First-principles data

Within ωB97X-D3(BJ), the gas-phase ligand exchange TaCl5 + In(CH3)3 → Ta(CH3)Cl4 + In(CH3)2Cl is found to have a Ta-Cl distance (reacting bond in the first reactant) of 2.27 Å, a Ta-Cl Mayer bond order (reacting bond in the first reactant) of 1.22, a Hirshfeld charge on the Ta in the first reactant of 0.61 e, a In-C distance (reacting bond in the second reactant) of 2.15 Å, a In-C Mayer bond order (reacting bond in the second reactant) of 1.03 and a Hirshfeld charge on the In in the second reactant of 0.60 e.